Calculated properties

Q: What does r2SCAN molecular dynamics give for one impact of a neutral 15 eV Ar atom on rearranged form of bare β-Si3N4(0001) (incident along the normal, on a line that passes 1.78 Å from N 0.8 Å below the top and 0.46 Å from Si 1.9 Å below the top, slab at 0 K, depths below the host's highest atom, negative above it) (remark: one trajectory, not a mean)?
A: The lattice kinetic energy of the slab at time 1.3 fs is 0.00 eV, the lattice kinetic energy of the slab at time 8.9 fs is 0.00 eV, the lattice kinetic energy of the slab at time 16.7 fs is 0.04 eV, the lattice kinetic energy of the slab at time 24.9 fs is 0.42 eV, the lattice kinetic energy of the slab at time 35.3 fs is 2.47 eV and the lattice kinetic energy of the slab at time 37.8 fs is 3.37 eV.

Task: estimate the r2SCAN on r2SCAN+rVV10 geometries result for an O atom (in C9H21O3Ti; bonded to C and Ti; accepting an H bond from O; one of 2 alike) of the adsorbed product of the step O-H* + Ti(OiPr)4 → O-Ti(OiPr)3* + iPrOH on amorphous HfO2 with 6.7 OH per nm² (coverage 0.84 per nm²) (remark: one small patch, and a learned potential made the glass; the product may have lower forms).
Answer: ground-state Bader charge of O -1.19 e, final-state partial charge on O from Bader analysis, including the charge of the core hole -0.72 e, gain in QTAIM electron population of the adsorbate due to the core hole (exaggerates the charge transfer) 0.20 and range of initial-state O 1s core-level shifts among like atoms (max − min) 0.13 eV

Task: estimate the optB86b-vdW on r2SCAN geometries result for tantalum-site yttrium in TaC (tantalum carbide) (space group #225) (remark: not checked against measurements).
Answer: heat of solution of yttrium (references: bulk Y and bulk Ta) 0.49 eV

Task: estimate the HISS result for a threefold-coordinated Si atom with one dangling bond and three Si neighbours, near the interface between HfSiO₄ and Si(001) (0.6 Å into the Si from interface 1, the upper (001) face of Si against HfSiO4, total charge 0, reaction: Si-H + H2O → Si-OH + H2) (remark: one path at one site in one model; not checked against measurements).
Answer: initial-state energy relative to the isolated neutral passivated site and gas-phase H₂O -0.82 eV, energy at the top of the reaction barrier, taking the isolated uncharged passivated site plus H₂O in vacuum as zero 1.51 eV and final-state energy relative to the isolated neutral passivated site and gas-phase H₂O -0.13 eV

Task: estimate the harmonic transition-state theory on RPBE//rev-vdW-DF2 result for decomposition of adsorbed CHCHCCHC to adsorbed CHCHCCH and adsorbed atomic carbon on Al-terminated NiAl(100).
Answer: base-10 logarithm of the forward reaction rate constant in s⁻¹ at 200 °C -0.2, base-10 logarithm of the forward reaction rate constant in s⁻¹ at 300 °C 2.1, base-10 logarithm of the forward reaction rate constant in s⁻¹ at 400 °C 3.7 and lg(k_rev/s⁻¹) at 300 °C, site-normalised, unit coverages -2.3

Q: What does r²SCAN give for an O atom (neighbours In at 2.04 Å (which has 5 O), In at 2.07 Å (5 O), In at 2.28 Å (7 O); 3.88 Å from the defect) at an O vacancy with one H 2.9 Å away (charge -1; as H on metal; the missing O was bonded to 1 In, 1 Ga and 2 Zn; the metals nearest to the vacant site are Ga at 1.7 Å, In at 1.9 Å, Zn at 2.2 Å, Zn at 2.3 Å and In at 3.6 Å) in amorphous In-Ga-Zn-O (In:Ga:Zn = 3:2:1) (remark: not checked against measurements; a learned potential made the glass; it may ionize in a larger cell; metals trap two of the electrons, and in HSE06 such forms are almost never as stable as charge +1; without the cell's charged background, about 0.2 eV higher per unit of positive charge; with the core hole its sign may differ)?
A: The ΔEB(O 1s, initial state) with respect to the pristine-film O average is -0.52 eV and the initial-state O 1s core-level shift (CLS) from the same atom's binding energy in the pristine structure is -0.43 eV.

Q: What does r²SCAN give for a Ga atom (bonded to 5 O; to 4 O without the defect; 3.67 Å from the defect) at interstitial H (charge -1; as H on metal; nearest metals Zn at 1.6 Å, Ga at 1.7 Å, Ga at 3.2 Å, Ga at 3.5 Å and Zn at 3.6 Å) in amorphous In-Ga-Zn-O (In:Ga:Zn = 2:3:1) (remark: not checked against measurements; a learned potential made the glass; usually not the lowest form at this charge; without the cell's charged background, about 0.2 eV higher per unit of positive charge; with the core hole its sign may differ)?
A: The ΔEB(Ga 1s, initial state) with respect to the pristine-film Ga average is -0.24 eV and the initial-state Ga 1s core-level shift (CLS) from the same atom's binding energy in the pristine structure is -0.33 eV.

Task: estimate the transition-state theory on r2SCAN on r2SCAN+rVV10 geometries result for one Ne atom in amorphous LaAlO3 (remark: not checked against measurements; a learned potential made the glass; uncertain by an order of magnitude or more; a real film may be far more permeable; in some cells the top is approximate, as no saddle converged).
Answer: base-10 logarithm of the dilute-gas permeability P in mol/(m s Pa) at 25 °C, median across 5 cells -47.4, base-10 logarithm of the dilute-gas permeability P in mol/(m s Pa) at 200 °C, median across 5 cells -35.1 and base-10 logarithm of the dilute-gas permeability P in mol/(m s Pa) at 400 °C, median across 5 cells -28.8

Task: estimate the PBE0-D3(BJ) on r2SCAN+rVV10 geometries result for the reaction Si-O + H2 → Si-H + H-O of one molecule with one Si-O bond in glassy Zn₂SiO₄ (for cleavage of one typical Si–O bond of length 1.61 Å, Si center bound to 4 O, departing O bound to 1 Si and 2 Zn, angles at O of 118° and 148° to the bond) (remark: a learned potential made the glass).
Answer: theoretical band gap at Γ of the host cell before the molecule is added 4.85 eV and theoretical Γ–Γ gap of the periodic cell at the reactant-complex geometry 4.89 eV

Task: estimate the binary-encounter-Bethe (BEB) theory on G0W0 levels//ωB97X-D3(BJ) result for gaseous SnEt2Cl2 (name: dichlorodiethyltin) (remark: not checked against measurements).
Answer: total electron-impact ionization cross section at 12 eV 0.523 Å², total electron-impact ionization cross section at 15 eV 3.26 Å², total electron-impact ionization cross section at 20 eV 8.81 Å², total electron-impact ionization cross section at 30 eV 16.4 Å², total electron-impact ionization cross section at 50 eV 22.1 Å² and total electron-impact ionization cross section at 70 eV 22.9 Å²

Q: What does PBE0-D3(BJ)//ωB97X-D3(BJ) give for gaseous SeMe(NiPr2) (name: (diisopropylamido)(methyl)selenium) (remark: not checked against measurements; the ion is at best metastable)?
A: The first adiabatic ionization energy is 6.85 eV.

Task: estimate the PBEsol on r2SCAN geometries result for interstitial rhodium (Rhᵢ) diffusion in NiSi₂ (nickel disilicide) (space group #225) (remark: not checked against measurements).
Answer: activation energy for migration in three dimensions 2.71 eV and transition-state solution energy of Rh, highest saddle, vs. elemental bulk Rh 2.74 eV

Task: estimate the optB88-vdW//rev-vdW-DF2 result for the reaction MoCp(CO)2(NO)* → Mo(CO)2(NO)* + (Cp)* on Mo(110) precovered with 9.1 CO per nm² (cell cross-section 1.75 nm^2) (remark: the same calculation in rev-vdW-DF2 missed its lab check on clean surfaces' barriers; an adsorbed state may be short-lived; a lower path may have been missed; only an estimate, as no saddle converged).
Answer: activation barrier relative to the adsorbed reactant 4.56 eV

Task: estimate the ωB97M-V/SMD//B3LYP-D4 with 12 explicit outer waters result for [TaO(C₂H₃O₂)₂(OH)₂(H₂O)]⁻(aq) (octahedral, singlet, ligand bound by 2 carboxyl O; ligand, in any protonation state: acetate).
Answer: total intrinsic atomic orbital (IAO) charge on the outer waters -0.25 e

Q: What does GGA-PBEsol give for the band of the umbrella of CH3 bonded to Si (2 modes per cell) at the reacting site before the step O-H* + O-SiMe2(NMe2)* → (O)2SiMe2* + HNMe2 (earlier: SiMe2(NMe2)2 binds at O-H and loses NMe2 as HNMe2) on hydroxylated α-Al₂O₃(0001) with a bridging OH density of 15.3 nm⁻² (supercell cross-section 1.4 nm²) (remark: not checked against measurements; rough, from few k-points)?
A: The IR intensity per cell summed over both in-plane directions is 44 km/mol.

Task: estimate the RPBE//r2SCAN+rVV10 result for the reaction O(surface) + 1/2 S2(g) → S(surface) + 1/2 O2(g) on rearranged form of bare monoclinic ZrO2(001), after replacing 2.8 O per nm² by S (1.07 nm^2 surface supercell) (remark: not checked against measurements).
Answer: mean ΔE_rxn from zero up to this coverage 1.55 eV